Simulation summary

Crystal	Case	Theory	Remark	E_vac(modified) − E_vac(unmodified), each relative to the potential deep in the slab [eV]
0.8 S-for-O substitutions per nm² on initially bare anatase TiO2(001)	lateral cell area of 1.28 nm²	HSE06//r2SCAN+rVV10	the starting surface has a lower form	0.37
diamond(100)-(2×1), with one H on each dimer atom, after adsorbing 7.9 O per nm²	1.01 nm² cell	r2SCAN+rVV10	this method missed its lab check on level shifts	0.97
α-quartz SiO2(0001) surface bearing 9.7 F/nm², after uptake of 0.7 HF/nm²	lateral cell area of 1.44 nm²	HSE06//r2SCAN+rVV10	a rebuilt layer, which a real surface needn't reach	-0.05
a rearranged form of bare monoclinic ZrO2(001), after adsorbing 8.4 HBr per nm²	1.07 nm² cell	r2SCAN+rVV10	a rebuilt layer, which a real surface needn't reach	0.51
initially bare (010) surface of α-MoO3 after O → 2 Cl exchange at 5.4 O sites per nm²	lateral cell area of 1.29 nm²	r2SCAN+rVV10	a rebuilt layer, which a real surface needn't reach; the slab may be too thin	-1.15
silicon (111) surface, initially bare with a (2×2) adatom and rest-atom structure, with 10.4 × 10¹⁴ F atoms/cm² adsorbed	lateral cell area of 1.53 nm²	RPBE//r2SCAN+rVV10	a rebuilt layer, which a real surface needn't reach; r2SCAN+rVV10 missed its lab check on level shifts	1.48
initially bare GaN(10-10), after replacing 3.0 N per nm² by 3 Br each	0.99 nm² cell	RPBE//r2SCAN+rVV10	a rebuilt layer, which a real surface needn't reach	1.08
NH2/NH-terminated a-Si3N4 with 3.4 HCl/nm² adsorbed (rearranged structure)	lateral cell area of 1.16 nm²	r2SCAN+rVV10	a rebuilt layer, which a real surface needn't reach; one patch of a glass that a learned potential made; the starting surface has a lower form	1.37
4H-SiC(000-1), with one H on each top C atom, after adsorbing 6.1 H per nm²	0.98 nm² cell	r2SCAN+rVV10	a rebuilt layer, which a real surface needn't reach; on the hexagonally stacked one of this polytype's two terraces; this method missed its lab check on level shifts	0.41
initially bare tetragonal SrTiO3(001), TiO2-ended, after replacing 9.9 O per nm² by S	lateral cell area of 1.21 nm²	rev-vdW-DF2//r2SCAN+rVV10	a rebuilt layer, which a real surface needn't reach	0.77
rearranged OH-bearing amorphous Al2O3 surface at an adsorbed HCl coverage of 0.9 nm⁻²	lateral cell area of 1.11 nm²	HSE06//r2SCAN+rVV10	a rebuilt layer, which a real surface needn't reach; one patch of a glass that a learned potential made	0.18
AlN(0001) after 2.0 HF per nm² adsorb on a surface having three Al–OH and one Al–H2O per four top-layer Al atoms	lateral cell area of 1.00 nm²	RPBE//r2SCAN+rVV10	a rebuilt layer, which a real surface needn't reach; the polar slab has an unscreened field; the starting surface has a lower form	0.86
Ge(100)-(2×1):H (one H on each dimer atom) with 4.7 H per nm² replaced by F	lateral cell area of 1.28 nm²	r2SCAN+rVV10	this method missed its lab check on level shifts	1.80